1. orthorhombic perovskite gadolinium orthogallate, (0 0 1) surface, terminated by O over 2 O and Gd, from the bulk band edges: HSE ionization potential 6.93 eV
2. potassium neodymium tungstate (KNdW<sub>2</sub>O<sub>8</sub>) (space group C2/m), (1 1 -1) surface, terminated by O over O, from the bulk band edges: r²SCAN (remark: 4f levels left out) ionization potential 7.42 eV